RPBE run on orthorhombic MoGe2(100) finished: electron work function = 4.59 eV
DFT (r2SCAN) run on 1T-ZrTe2(0001) [P-3m1, No. 164] finished: electron work function = 5.02 eV
DFT-PBEsol run on AlAg2Sr2(100) [Fdd2, No. 43] finished: electron work function = 2.94 eV
DFT (r2SCAN) run on NiTa4B(332) [P4/mcc, No. 124], no spin finished: electron work function = 4.39 eV
DFT (LDA) run on Zr4MgN5(310) [I4/m, No. 87] finished: electron work function = 2.57 eV
DFT (r2SCAN) run on LaNi2P2 [I4/mmm], (103) surface, no spin finished: electron work function = 3.38 eV
DFT (r2SCAN) run on Pb3Hg(110) [P4/mmm, No. 123] finished: electron work function = 4.04 eV
DFT (r2SCAN) run on RhTa8(301) [I4/mmm, No. 139] finished: electron work function = 4.68 eV